When Ti₃SiO₈ (#12) (under biaxial strain of -0.8% in the (001) plane) is calculated with PET-OMat-S (machine-learned potential), the cell volume per atom is 9.9 A^3/atom.
We ran PBE+D3(BJ) on Bi2TeI (R-3m) (-3.6% biaxial strain in the (0001) plane) and found that its cell volume per atom is 35.6 A^3/atom.